Simulation summary

hexagonal UPt3, (0001) facet, 7.4 Å film by DFT (LDA) (remark: doubtful: it includes the strain energy of another functional's geometry) -> γ_surf 1.64 J/m^2
UAl3 (Pm-3m), (111) surface, 9.7 Å film by DFT (LDA) (remark: not the ground state; doubtful: it includes the strain energy of another functional's geometry) -> γ_surf 1.73 J/m^2
K2NaScF6 (I4/m, #87), (100) facet, 8.9 Å film by DFT-PBEsol -> γ_surf 0.58 J/m^2
Ir2Si (Pnma, #62), (010) facet, 6.0 Å film by DFT-r2SCAN -> γ_surf 2.39 J/m^2
CdNiF4 (Cmmm), (100) surface, 10.4 Å film by LDA+U -> γ_surf 0.90 J/m^2
Au5Cu2 (C2/c, #15), (001) facet, 10.9 Å film by DFT-PBEsol (remark: doubtful: the cells may differ in a second way, such as a distortion that only some of them made, so their differences needn't come from the stated change) -> γ_surf 1.21 J/m^2
Cd2ZnTe3 (C2, #5), (100) facet, 20.2 Å film by DFT-PBEsol -> γ_surf 0.29 J/m^2
HfIrCoIn (F-43m, #216), (110) facet, 9.0 Å film by DFT-PBEsol -> γ_surf 1.82 J/m^2
Y2PtTe (R3m), (11-20) surface, 8.3 Å film by DFT-r2SCAN -> γ_surf 1.04 J/m^2
La2Al2Se (R-3m), (11-20) surface, 8.7 Å film by SevenNet-0 (machine-learned potential) -> γ_surf 0.87 J/m^2
InBiTe (Pnma, #62), (010) facet, 4.4 Å film by SevenNet-0 (machine-learned potential) -> γ_surf 0.25 J/m^2
BaAg2GaSn (P4/nmm, #129), (100) facet, 9.5 Å film by DFT-PBEsol -> γ_surf 0.74 J/m^2
ScSbTe (Pnma), (001) surface, 14.5 Å film by DFT-PBEsol -> γ_surf 0.64 J/m^2
CaHfS3 (Pnma), (100) surface, 7.0 Å film by DFT-r2SCAN -> γ_surf 0.70 J/m^2
ZrPt8 (I4/mmm, #139), (100) facet, 8.4 Å film by EAM (force field) -> γ_surf 2.18 J/m^2
HfPd4Zn5 (P4/mmm, #123), (110) facet, 8.7 Å film by DFT-HSE06 (remark: doubtful: it includes the strain energy of another functional's geometry) -> γ_surf 1.35 J/m^2
ScRhPtSn (I-4m2, #119), (100) facet, 8.4 Å film by r2SCAN+D3(BJ) -> γ_surf 1.85 J/m^2
Ta5Mo2 (R-3m, #166), (0001) facet, 19.5 Å film by PET-MAD-S 1.6 (machine-learned potential) -> γ_surf 3.47 J/m^2
KZn4P3 (R-3m, #166), (11-20) facet, 4.0 Å film by DFT-PBEsol -> γ_surf 0.52 J/m^2
AuIn8 (I4/mmm, #139), (100) facet, 19.6 Å film by r2SCAN+SOC (remark: doubtful: it includes the strain energy of another functional's geometry) -> γ_surf 0.35 J/m^2
La4SbSe2S (Imma, #74), (110) facet, 9.1 Å film by PET-OMat-S (machine-learned potential) -> γ_surf 0.41 J/m^2
Mg4PdAu2 (R-3m, #166), (0001) facet, 7.3 Å film by DFT-r2SCAN -> γ_surf 0.86 J/m^2
HfMoN2 (Pnma, #62), (010) facet, 7.5 Å film by DFT-r2SCAN -> γ_surf 2.42 J/m^2
Fe3As (P6_3/mmc, #194), (0001) facet, 10.5 Å film by BEEF-vdW (remark: doubtful: it includes the strain energy of another functional's geometry) -> γ_surf 1.35 J/m^2
K3F2Br (Immm, #71), (100) facet, 4.3 Å film by DFT-PBEsol -> γ_surf 0.25 J/m^2
YCuSi (P6_3/mmc, #194), (11-20) facet, 4.1 Å film by DFT-r2SCAN -> γ_surf 1.58 J/m^2
Fe4Ni (R-3m, #166), (10-11) facet, 8.4 Å film by r2SCAN+rVV10 (remark: doubtful: it includes the strain energy of another functional's geometry) -> γ_surf 2.71 J/m^2
IrCo4Ag3 (P3m1), (11-20) surface, 5.3 Å film by SevenNet-l3i5 (machine-learned potential) -> γ_surf 1.65 J/m^2
HgZn2Te3 (Cc, #9), (010) facet, 19.8 Å film by DFT-r2SCAN -> γ_surf 0.24 J/m^2
BaAgP (P6_3/mmc, #194), (11-20) facet, 6.6 Å film by SevenNet-l3i5 (machine-learned potential) -> γ_surf 0.62 J/m^2
Fr4RbBr5 (Immm), (100) surface, 5.1 Å film by PET-MAD-S 1.6 (machine-learned potential) -> γ_surf 0.13 J/m^2
Ta2Ru (I4/mmm), (001) surface, 14.5 Å film by vdW-DF2 (remark: doubtful: it includes the strain energy of another functional's geometry) -> γ_surf 3.03 J/m^2